Calculated properties

| Compound | System | Method | Remark | net GPC (Pt, 100 °C) [atoms/nm²] |
|---|---|---|---|---|
| thermally driven ALD of platinum on platinum (111) with Pt(C5H7O2)2, O2 and CH3OH dosed in that order | doses: 10 Pa for 2 s then 100 Pa for 10 s then 100 Pa for 10 s, with 5 s purges, acac: acetylacetonate | a mean-field microkinetic model on rev-vdW-DF2 (worse than guessing on published processes) | this model missed its lab check; depends on steps whose barriers are unknown; the model has no sink for the precursor's carbon, so any that stays limits growth; no growth of Pt, with solid C favoured; that may be false, as this functional puts deposition too far uphill | 0.046 |